Calculated properties

When vacancy-mediated Ti diffusion in MoP (space group P6̄m2) (replacing molybdenum, with a molybdenum-site vacancy as its partner) is calculated with optB86b-vdW on r2SCAN geometries (remark: the same calculation in r2SCAN missed its lab check; a structure wasn't relaxed in its final electronic state; a saddle isn't fully relaxed), the diffusion activation energy at constant vacancy concentration is 3.96 eV. We ran optB86b-vdW on r2SCAN geometries on vacancy-mediated Au diffusion in NbN (space group P6̄m2) (replacing nitrogen, with a nitrogen-site vacancy as its partner) (remark: the same calculation in r2SCAN missed its lab check) and found that its diffusion activation energy at constant vacancy concentration is 2.39 eV. We ran PBEsol on r2SCAN geometries on vacancy-mediated Zn diffusion in Al₃Ni₂ (space group P3̄m1) (replacing aluminum, with an aluminum-site vacancy as its partner) (remark: the same calculation in r2SCAN missed its lab check; an upper bound) and found that its diffusion activation energy at constant vacancy concentration is 0.63 eV.